First-principles data

When CrN (space group I4/mmm, No. 139) is calculated with MVS, the magnetization M is 0.00 μ_B/atom.
When MgBa2SeO6 (space group Fm-3m, No. 225) is calculated with DFT (LDA), the Poisson's ratio from the Hill-averaged bulk and shear moduli is 0.246, the polycrystalline longitudinal sound velocity is 6.323 km/s, the transverse sound velocity vt of the polycrystalline aggregate is 3.672 km/s and the θD^el is 527.1 K.
We ran DFT-r2SCAN on SnKAs (space group P63mc, No. 186) and found that its effective mass of electrons is 0.11 m_e.
When CuAg2FrTe2 (space group C2/m, No. 12) (lattice parameters set to FrAg2CuSe2 values) is calculated with DD-RSH-CAM, the calculated E_gap is 3.07 eV.